First-principles data

- low-density amorphous InGaZnO4 (4.75 g/cm³), O atom (bonded to 2 Ga and 1 Zn at 1.82 to 1.99 Å), pristine, quenched model 3: LAK on r²SCAN geometries (remark: such values missed their lab check; a learned potential made the glass) quadrupole coupling C_Q of ¹⁷O 4.59 MHz